With r2SCAN meta-GGA, we obtain for Y2Au3Ge (Pmm2) an atomic volume of 21.2 Å3/atom. Calculations on Mg3NpO6 (R-3) with r2SCAN meta-GGA yield a heat of formation of -2.97 eV/atom. With r2SCAN meta-GGA, we obtain for MgTa3S6 (P6322) a magnitude of the S quadrupole coupling constant of 3.46 MHz and a frequency of the uppermost S NQR line of 1.97 MHz. With r2SCAN+rVV10, we obtain for Sn(HF2)F3 (C2/c) a density of states effective mass for electrons of 0.67 mₑ, an effective density of states for electrons at T = 300 K of 1.4e+19 cm⁻³, a splitting between the lowest and second-lowest conduction bands of 2.48 eV, an effective hole mass of 10 mₑ, an effective hole mass for density of states calculations of 15 mₑ and a valence band effective density of states Nv at 300 K of 1.4e+21 cm⁻³. With r2SCAN meta-GGA, we obtain for PdCuSb4 (P21/c) a spectral width of the hyperbolic regime of 0.00 eV and an avg. Im ε_inter for λ from 800 to 2500 nm of 49. Calculations on Mn3O4F2 (C2/m) with r2SCAN+U yield an atomic volume of 10.2 Å3/atom. With r2SCAN meta-GGA, we obtain for Ta2VRh5 (Pbam) a magnitude of the V quadrupole coupling constant of 3.86 MHz and a frequency of the uppermost V NQR line of 0.818 MHz. Calculations on Ca2Pd7Al12 (P-6) with r2SCAN meta-GGA yield a heat of formation of -0.75 eV/atom. With r2SCAN meta-GGA, we obtain for CsPdP4O12 (P21) a net magnetization of 0.06 μB/atom. Calculations on ScCo6Zn6 (Immm) with r2SCAN meta-GGA yield a heat of formation of -0.13 eV/atom. Calculations on K2RuW3O12 (R-3m) with r2SCAN shifted to the HSE06 gap yield a computed onset energy in excess of the band gap Eg of 0.23 eV, a direct absorption edge (α = 10 μm⁻¹) of 1.78 eV, a linear absorption coefficient (direct transitions, 589 nm) of 0.51 per μm and an ideal solar conversion efficiency of a 0.5 micron thick PV cell without phonon-assisted absorption of 18.0 %. Calculations on RbAg2PSe4 (I-42m) with r2SCAN with spin–orbit coupling yield a SOC-corrected r2SCAN band gap of 0.74 eV. Calculations on La5Pb3P (P63/mcm) with r2SCAN meta-GGA yield a DOS at the Fermi level (SOC included) of 0.19 per eV per atom. Calculations on Cs3B6H12S4Br (P63mc) with r2SCAN with spin–orbit coupling yield a valence-band spin splitting Δv of 9 meV, a valence-band spin-splitting coefficient α of 0.09 eV Å and a conduction band spin-splitting energy of 1 meV. With r2SCAN meta-GGA, we obtain for Hf4CoPd (P4/mcc) a DOS at the Fermi level (SOC included) of 0.93 per eV per atom. With r2SCAN meta-GGA, we obtain for La4ScAg3 (Pmmm) a density of electronic states at εF of 0.95 per eV per atom. Calculations on CeIr4B4 (P42/n) with r2SCAN meta-GGA yield a heat of formation of -0.63 eV/atom. With r2SCAN meta-GGA, we obtain for Ca3Ga (P21/m) (remark: metallic, and in good metals electrons carry most of the heat) a Pugh's ratio B/G of 1.95, a longitudinal wave velocity of 4.14 km s⁻¹, a shear wave velocity of 2.28 km s⁻¹, an average speed of sound of 2.54 km s⁻¹, a θD of 232 K and a minimum phonon thermal conductivity of 0.45 W/m·K. Calculations on LaAu2ZnGa2 (P-3m1) with r2SCAN meta-GGA yield a zinc 3d occupation number per atom of 10, an occupied Zn 3d band center relative to the Fermi level of -7.68 eV, a gallium 4s occupation number per atom of 1.3, an occupied Ga 4s band center relative to the Fermi level of -6.56 eV, a gallium 4p occupation number per atom of 2.5 and an occupied Ga 4p band center relative to the Fermi level of -3.02 eV. With r2SCAN+rVV10, we obtain for Au5Bi6 (C2/m) an unscreened free-electron (Drude) plasma energy of 5.25 eV, a lowest unscreened intraband plasma energy over electric-field directions of 4.68 eV, a lowest plasmon excitation energy of 10.41 eV, a −ε1/ε2 at 633 nm of 0.80, a fraction of incident sunlight absorbed by an opaque specimen of 24 % and a light transmittance τv of a 10 nm layer of 17 %. Calculations on C14H28Eu2N4O24 (P-1) with r2SCAN+rVV10 shifted to the HSE06 gap yield a refractive index for 589 nm light polarised at an angle of 18° to the b-axis of 1.58, a RI at 589 nm (vibration direction 46° from a) of 1.65 and a n (λ = 589 nm, E at 52° to c) of 1.71. Calculations on Tl3Ce2MnSe6 (C2/m) with r2SCAN+rVV10 yield a magnitude of the spin contribution to the cerium magnetic moment in the presence of SOC of 0.60 μB and a magnitude of the spin contribution to the manganese magnetic moment in the presence of SOC of 4.45 μB. Calculations on Au5Zn4Al (P4/mmm) with r2SCAN meta-GGA (remark: metallic, and in good metals electrons carry most of the heat) yield a Pugh's ratio B/G of 6.16, a longitudinal wave velocity of 3.52 km s⁻¹, a shear wave velocity of 1.28 km s⁻¹, an average speed of sound of 1.46 km s⁻¹, a θD of 173 K and a minimum phonon thermal conductivity of 0.54 W/m·K. Calculations on Y2Ir3Al9 (C2/c) with r2SCAN meta-GGA yield a heat of formation of -0.94 eV/atom. Calculations on Ni3Pt2Ga8 (Cmmm) with r2SCAN meta-GGA yield an unscreened free-electron (Drude) plasma energy of 5.81 eV, a lowest unscreened intraband plasma energy over electric-field directions of 5.26 eV, a lowest plasmon excitation energy of 15.23 eV, a −ε1/ε2 at 633 nm of 0.58, a fraction of incident sunlight absorbed by an opaque specimen of 32 % and a light transmittance τv of a 10 nm layer of 35 %. Calculations on Y6BiAs2Se3 (C2/m) with r2SCAN+rVV10 yield an optical absorption per unit volume of a small spherical particle in water between 400 and 700 nm of 11 μm²/μm³ and an optical absorption per unit volume of a small spherical particle in water between 700 and 1350 nm of 21 μm²/μm³. With r2SCAN+U+rVV10, we obtain for Sn2VF6 (C2/m) an atomic volume of 14.6 Å3/atom. With r2SCAN meta-GGA, we obtain for Pr2W2O9 (P21/c) (remark: 4f levels left out) a computed direct gap Eg^dir of 3.72 eV, a computed band gap in the presence of spin-orbit coupling of 3.66 eV and a computed smallest same-k valence-to-conduction gap with SOC of 3.66 eV. Calculations on Y2Au3Sn (Pmm2) with r2SCAN meta-GGA yield a mean net atomic charge of Y from Bader analysis of 1.79 e, a mean net atomic charge of Au from Bader analysis of -1.10 e and a mean net atomic charge of Sn from Bader analysis of -0.30 e. Calculations on Tl2MgNpSe4 (P2/m) with HSE06 hybrid DFT yield a computed direct gap Eg^dir of 1.62 eV. With r2SCAN meta-GGA, we obtain for Hf3Fe4Al (P4/mmm) a modulus of elasticity in shear of 78.0 GPa, an E-modulus of 200 GPa, a Poisson ratio (ν) of 0.28, a ρ_calc of 10.9 g/cm^3, a bulk modulus of 152 GPa and an elastic anisotropy index Aᵁ of 0.37. With r2SCAN+rVV10, we obtain for AgC5O3NH4S (C2) a compression modulus of 31 GPa.